Computed values

transition-state theory on HSE06-D3(BJ)//r²SCAN+rVV10 gives the reaction [C6H6N]* + ZrCl4 → Cl* + [C6H6N]ZrCl3 at a full inhibitor layer of aniline (bound by aniline + OH* → C6H6N* + H2O; 4.2 per nm²), less one molecule per cell, on amorphous HfO2 surface bearing 6.7 OH groups per nm² (1.19 nm² supercell, gas pressure 10 Pa) (remark: not checked against measurements; from a constrained structure, not a true saddle; in the adsorbed product the ligand only bridges to the surface; one patch of a glass that a learned potential made; the constraint may raise the top; the products lie above the transition state; with estimated vibrations) a log10 of the net rate per site in s⁻¹, ignoring competing reactions (150 °C) of -6.5, a log10 of the net rate per site in s⁻¹, ignoring competing reactions (250 °C) of -2.7 and a log10 of the net rate per site in s⁻¹, ignoring competing reactions (350 °C) of -0.1.